{"formula": "Fe3NiO4", "sg": "Pm-3m", "xc": "revTPSS", "remark": "doubtful: it includes the strain energy of another functional's geometry", "enthalpy of formation [eV/atom]": -0.81}
{"formula": "Ga3Te4", "sg": "I41/amd", "case": "Ge substituting for Ga (6-fold site), 1 in 12", "xc": "r²SCAN", "average DOS within approximately ±0.4 eV of the Fermi level [states/eV per atom]": 0.261}
{"formula": "NaLi5MnCl8", "sg": "Immm", "xc": "RPBE", "calculated E_gap [eV]": 2.48}
{"formula": "In3AlSb3P", "sg": "Pmm2", "xc": "WC", "average DOS within approximately ±0.4 eV of the Fermi level [states/eV per atom]": 0.053}
{"formula": "KY2AgO4", "sg": "C2/m", "case": "(010) surface, 8.6 Å film", "xc": "GGA-PBEsol", "E_surf [J m⁻²]": 1.06}
{"formula": "PdNiAlBi(100)", "sg": "Pmn2_1", "case": "t_film = 12.5 Å", "xc": "GGA-PBE", "WF [eV]": 4.37}
{"formula": "Ge5SiN8", "sg": "R-3m", "case": "Al_Ge center (4-fold site), 1 in every 10 substituted", "xc": "PET-OMat-S (machine-learned potential)", "substitution energy E_sub [eV]": -1.37}
{"formula": "ZrB2", "sg": "Cmmm", "xc": "GGA-PBEsol", "lattice constant a [Å]": 3.152, "b [Å]": 5.462, "cell parameter along the c axis [Å]": 3.502, "ρ_calc [g/cm³]": 6.216, "mean NN distance [Å]": 2.055, "Zr–neighbour distance averaged over the 12 closest atoms [Å]": 2.526, "observed": "ZrB2 (P6/mmm): density 6.09 g/cm³ (X-ray density)"}
{"formula": "MgSn5O6", "sg": "Pmm2", "case": "ultrathin sheet, 2L", "xc": "PBE+D3(BJ)", "conduction-band effective mass [m₀]": 0.60}
{"formula": "GeSi3(100)", "sg": "Fmm2", "case": "7.8 Å thick hydrogen-passivated film", "xc": "LDA", "ionization energy [eV]": 4.68}
{"formula": "V2TaNbO8", "sg": "C222", "xc": "AM05", "largest atomic spin magnetic moment [μB]": 1.683}
{"formula": "TaWMo", "sg": "Fmm2", "case": "(100) surface, 7.9 Å film", "xc": "GGA-PBEsol", "WF [eV]": 4.17}
{"formula": "NbSnS3Se", "sg": "Cm", "case": "sheet, 2 layers", "xc": "rVV10", "ionization energy [eV]": 5.76}
{"formula": "AgCuAl", "sg": "Imm2", "case": "(100) surface, 7.6 Å film", "xc": "LDA", "WF [eV]": 4.44}
{"formula": "TiTaGe2Si2", "sg": "C2", "xc": "PET-OMAD-S (machine-learned potential)", "bulk modulus B_0 [GPa]": 150}
{"formula": "Sb2Te3", "sg": "R-3m", "case": "sheet, 2 layers", "xc": "PBE+D3(BJ)", "conduction-band effective mass [m₀]": 0.09}